DFT results

Q: What does r²SCAN+U give for AgCuVO₄ (space group Pnma)?
A: The number of 2p electrons per oxygen atom in filled states is 4.9 and the normalized first moment of the occupied O 2p projected density of states about the VBM is -3.36 eV.

Task: estimate the DFT-r2SCAN result for MgHfGa₂ (space group P4/mmm).
Answer: single-crystal elastic constant C11 172 GPa, single-crystal elastic constant C12 41.8 GPa, single-crystal elastic constant C13 59.9 GPa, single-crystal elastic constant C33 192 GPa, single-crystal elastic constant C44 61.2 GPa and single-crystal elastic constant C66 71.3 GPa

Q: What does DFT-r2SCAN give for Hf2Pd2Ga3 (space group C2/m)?
A: The number of 4p electrons per gallium atom in filled states is 2.4 and the centroid of the occupied Ga 4p PDOS (EF = 0) is -3.80 eV.

Task: estimate the DFT-r2SCAN result for Ta3V8Pt (space group R3m).
Answer: bulk modulus B 211 GPa

Q: What does r²SCAN+U+rVV10 give for TlHgV₂Br₈ (space group P1)?
A: The m*h (16° off [011̄]) is 0.90 m₀, the m*h (6° off [011]) is 2.5 m₀ and the hole mass 4° off the bc-plane normal is 19 m₀.

Task: estimate the r²SCAN+rVV10 result for C₉H₁₆B₉NO (space group P1̄).
Answer: dNN(H–N) 1.01 Å, dNN(C–H) 1.08 Å, dNN(H–B) 1.19 Å, dNN(C–O) 1.31 Å, minimum C–C interatomic distance 1.38 Å and dNN(B–N) 1.51 Å

Q: What does DFT-r2SCAN give for MoCo₈ (space group I4/mmm)?
A: The ρ × λ (worst axis) is 10.4 ×10⁻¹⁶ Ω m² and the spin polarization P of the electric current is -12 %.

Q: What does DFT-r2SCAN give for CaIn(BO3)2 (space group R-3)?
A: The size of the In NMR quadrupolar coupling CQ is 30.8 MHz, the frequency of the uppermost In NQR line is 5.13 MHz, the EFG Vzz (B) is 2.74 ×10²¹ V/m², the asymmetry parameter of the electric field gradient at B is 0.00, the size of the B NMR quadrupolar coupling CQ is 2.69 MHz and the frequency of the uppermost B NQR line is 1.35 MHz.

Q: What does DFT-r2SCAN give for NbAuAl (space group I4mm)?
A: The D(EF) with spin-orbit interaction is 0.60 per eV per atom.

Task: estimate the DFT-r2SCAN result for Fe₂WGa (space group Fm3̄m).
Answer: average net Bader charge per Fe atom -0.14 e, average net Bader charge per W atom 0.23 e and average net Bader charge per Ga atom 0.05 e

Q: What does r²SCAN+rVV10 give for AuGa₄S₇ (space group Pmn2₁)?
A: The electron effective mass is 3.40 m₀.

Q: What does DFT-r2SCAN give for SrLaAuIn (space group F4̄3m)?
A: The plasma energy is 4.45 eV, the rms Fermi velocity ⟨v_F²⟩^(1/2) is 5.34 ×10⁵ m/s and the interconnect figure of merit ρλ is 15.1 ×10⁻¹⁶ Ω m².

Task: estimate the r²SCAN+rVV10 result for Ba₃Pd₂Bi₄ (space group C2/m).
Answer: optical reflectivity R at 450 nm 46 %, optical reflectivity R at 550 nm 45 %, optical reflectivity R at 633 nm 47 % and optical reflectivity R at 650 nm 47 %

Task: estimate the DFT-r2SCAN result for BaMgRuIn2 (space group P4/mmm).
Answer: cell volume per atom 27.5 Å^3/atom

Task: estimate the DFT-r2SCAN result for CaMoB₄ (space group P6/mmm).
Answer: interband ε2 averaged over 800–2500 nm 32

Task: estimate the DFT-r2SCAN result for Li₁₃Si₄ (space group Pbam).
Answer: reflectance dip wavelength 420 nm and reflectance at the dip 37 %

Task: estimate the DFT-r2SCAN result for orthorhombic MnSb₂S₄.
Answer: calculated Eg (direct) 1.18 eV and calculated band-gap energy (incl. SOC) 1.00 eV
Experimentally, MnSb2S4 (phase not stated) has a band gap of 1.0 eV (600 to 750 K, thermal gap, electrical conductivity).

Q: What does DFT-r2SCAN give for CaLaMgTaO₆ (space group Pc)?
A: The electron effective mass is 2.60 m₀.

Task: estimate the r²SCAN+U result for MnVO(PO₄) (space group P1̄).
Answer: number of 3d electrons per manganese atom in filled states 5.2, normalized first moment of the occupied Mn 3d projected density of states about the VBM -3.22 eV, number of 3d electrons per vanadium atom in filled states 3.1, normalized first moment of the occupied V 3d projected density of states about the VBM -2.25 eV, number of 3p electrons per phosphorus atom in filled states 1.0 and normalized first moment of the occupied P 3p projected density of states about the VBM -7.07 eV

Q: What does r²SCAN+rVV10 give for Cs₄U₃NpS₁₂ (space group Im3̄m)?
A: The cell volume per atom is 28.5 Å^3/atom.

Task: estimate the DFT-r2SCAN result for elpasolite Rb2KGaF6 (space group Fm-3m).
Answer: ratio of bulk to shear moduli (K/G) 2.27, longitudinal wave velocity 4.23 km s⁻¹, vt 2.23 km s⁻¹, average speed of sound 2.49 km s⁻¹, characteristic Debye temperature Θ 289 K and minimum lattice thermal conductivity 0.73 W/m·K

Task: estimate the DFT-r2SCAN result for Ti₂WCu (space group P4/mmm).
Answer: dNN(Ti–W) 2.69 Å and dNN(Ti–Cu) 2.72 Å

Q: What does r²SCAN+U give for CeCrSbO₆ (space group P3̄1c)?
A: The spacing of the two lowest conduction bands in the spin channel of the CBM is 0.00 eV, the effective mass (holes) is 6.0 m₀, the valence-band density-of-states effective mass is 5.9 m₀, the effective valence band density of states (300 K) is 3.6e+20 cm⁻³ and the separation of the two highest valence bands in the VBM spin channel is 0.00 eV.

Q: What does r²SCAN with spin–orbit coupling give for Li₅SbS (space group P4/mmm)?
A: The spin-splitting energy ΔE (VB) is 0.00 meV, the VB spin-splitting coefficient α is 0.00 eV Å, the magnitude of the conduction-band spin splitting is 0.00 meV and the spin-splitting coefficient α for conduction electrons is 0.00 eV Å.